Calculated properties

At the HSE06 ΔSCF on r2SCAN+rVV10 geometries level, a C atom (in C2H7NSi; bonded to 3 H and N; one of 2 alike) of the adsorbed product of the step N-SiH(NMe2)2* + H → N-SiH(NMe2)* + HNMe2 (earlier: SiH(NMe2)3 binds at N-H and loses NMe2 as HNMe2) on (0001) face of beta-Si3N4 bearing 6.0 NH2 and 6.0 NH species per square nanometre (at a coverage of 0.67/nm²) (remark: not checked against measurements; the product may have lower forms) shows a C 1s XPS chemical shift vs. gas-phase SiH[N(CH3)2]3 (C bonded to 3 H and N) of -1.06 eV.
At the RPBE ΔSCF on r2SCAN+rVV10 geometries level, a C atom (bonded to H and 2 C, and to 2 Mo of the surface; one of 3 alike) of intact adsorbed MgCp2 on bare Mo(110) (coverage 0.89 per nm²) (remark: not checked against measurements; partly dissociated, with a bond stretched by over 18%) shows a core-level C 1s binding-energy shift (relative to C bonded to H, 2 C and Mg in gaseous MgCp2, after adding the adsorbate-free surface's work function) of -1.29 eV.
According to PBEsol ΔSCF on r2SCAN+rVV10 geometries, a C atom (in C6H18N3O3Ti; bonded to 3 H and N; one of 5 alike) of the adsorbed product of the step O-Ti(NMe2)3* + O3 → O-Ti(NMe2)2(NMeCH2-OOOH)* (earlier: Ti(NMe2)4 binds at O-H and loses NMe2 as HNMe2) on hydroxylated anatase TiO2 (001) facet with 4.7 singly coordinated OH groups per nm² (at a coverage of 0.78/nm²) (remark: not checked against measurements; the real surface's full reconstruction is left out; the product may have lower forms) has a carbon 1s core-level binding-energy shift relative to C bonded to 3 H and N in gaseous Ti[N(CH3)2]4, mean of 8 atoms of this kind of 0.12 eV.
At the PBEsol ΔSCF on r2SCAN+rVV10 geometries level, a C atom (bonded to 3 H and C; 2.4 Å above the adsorbate-free surface's top heavy atom; one of 2 alike) of intact adsorbed AlEt3 on clean AlN(10-10) surface (at a coverage of 1.08/nm²) (remark: not checked against measurements; partly dissociated, with a bond stretched by over 18%; at best metastable, as a reacted form is lower) shows a C 1s core-level shift with respect to C bound to 3 H and one C in gas-phase triethylaluminum of -0.55 eV.
At the r2SCAN ΔSCF on r2SCAN+rVV10 geometries level, a C atom (bonded to H and 2 C, and to 2 Ru of the surface) of intact adsorbed (benzene)(1,3-cyclohexadiene)ruthenium on Ru(0001) (clean surface) (at a coverage of 0.99/nm²) (remark: not checked against measurements; partly dissociated, with a bond stretched by over 18%) shows a core-level C 1s binding-energy shift (relative to C bonded to H, 2 C and Ru in gaseous Ru(C6H6)(chd), a mean over 6 such atoms, after adding the adsorbate-free surface's work function) of -0.73 eV, an initial-state part of the C 1s shift (relative to C bonded to H, 2 C and Ru in gaseous Ru(C6H6)(chd), a mean over 6 such atoms, after adding the adsorbate-free surface's work function) of 1.78 eV and a final-state (screening) part of the C 1s shift (relative to C bonded to H, 2 C and Ru in gaseous Ru(C6H6)(chd), a mean over 6 such atoms, after adding the adsorbate-free surface's work function) of -2.51 eV.
According to r2SCAN ΔSCF on r2SCAN+rVV10 geometries, a C atom (in C4H11GaN2; bonded to 3 H and N; one of 3 alike) of the adsorbed product of the step O-Ga(NMe2)2* + H → O-Ga(NMe2)(NMeCH2)* + H2 (earlier: Ga(NMe2)3 monomer binds at O-H and loses NMe2 as HNMe2) on (101) face of alpha-cristobalite SiO2 carrying 4.9 hydroxyls per square nanometre as single silanols (at a coverage of 0.61/nm²) (remark: not checked against measurements; the product may have lower forms) has a core-level C 1s binding-energy shift (relative to C bonded to 3 H and N in gaseous Ga(NMe2)3) of 0.43 eV, an initial-state part of the C 1s shift (relative to C bonded to 3 H and N in gaseous Ga(NMe2)3) of 0.97 eV and a final-state (screening) part of the C 1s shift (relative to C bonded to 3 H and N in gaseous Ga(NMe2)3) of -0.54 eV.
According to r2SCAN ΔSCF on r2SCAN+rVV10 geometries, a C atom (bonded to 2 H, C and Ru, and to W of the surface) of intact adsorbed RuCpEt(CO)2 on W(110) (clean surface) (at a coverage of 0.88/nm²) (remark: not checked against measurements) has a core-level C 1s binding-energy shift (relative to C bonded to 2 H, C and Ru in gaseous RuCpEt(CO)2, after adding the adsorbate-free surface's work function) of -0.52 eV, an initial-state part of the C 1s shift (relative to C bonded to 2 H, C and Ru in gaseous RuCpEt(CO)2, after adding the adsorbate-free surface's work function) of 1.96 eV and a final-state (screening) part of the C 1s shift (relative to C bonded to 2 H, C and Ru in gaseous RuCpEt(CO)2, after adding the adsorbate-free surface's work function) of -2.48 eV.
According to PBEsol ΔSCF on r2SCAN+rVV10 geometries, a C atom (bonded to 2 H, C and Al; C-C 1.54 Å, C-Al 1.98 Å) of intact adsorbed AlEt3 on hydroxylated monoclinic ZrO2 (-111) facet with 4.5 μ-OH groups per nm² (at a coverage of 0.75/nm²) (remark: not checked against measurements; a bond of the surface opens) has a XPS chemical shift of C 1s with respect to C bound to 2 H, C and Al in gaseous triethylaluminium of -1.73 eV.